HfO2/SiO2 on Si(110), Si dangling bond (backed by three Si, a centre of the Pb family) near the interface, 0.7 Å into the Si from interface 1, the upper (110) face of Si against SiO2, total charge 0, reaction: Si• + H2 → Si-H + H; LC-ωPBE (remark: one path at one site in one model; an end point may not be fully relaxed; the same calculation in HSE06 missed its lab check); energy barrier from the initial state to the transition state 0.91 eV; backward barrier 0.11 eV; reaction energy 0.79 eV
Ge DB backed by three Ge atoms near the Ge(001)/GeO2 interface, 0.9 Å into the Ge from interface 1, total charge 0, reaction: Ge• + HF → Ge-F + H; HSE06 hybrid DFT (remark: one path at one site in one model; a route with other bond changes is lower; more than one step, with one saddle converged; not checked against measurements); energy barrier from the initial state to the transition state 1.87 eV; backward barrier 0.03 eV
silicon dangling bond with three oxygen back bonds near the interface between SiO2 and the polar surfaces of 4H-SiC, 4.6 Å into the amorphous SiO2 from interface 1, the Si face, (0001), of 4H-SiC against SiO2, total charge 0, reaction: Si• + HF → Si-F + H; RPBE (remark: one path at one site in one model; the released atom ends up bonded, not free; an end point may not be fully relaxed; more than one step, with one saddle converged; the reactants have a lower arrangement; not checked against measurements); energy barrier from the initial state to the transition state 0.85 eV
silicon dangling bond with back bonds to two oxygen atoms and one silicon atom near the interface of SiO2 with Si0.75Ge0.25(110) strained to match the silicon lattice, 1.4 Å into the amorphous SiO2 from interface 1, total charge 0, reaction: Si-H + H2O → Si-OH + H2; HISS (remark: one path at one site in one model; not checked against measurements); energy barrier from the initial state to the transition state 1.88 eV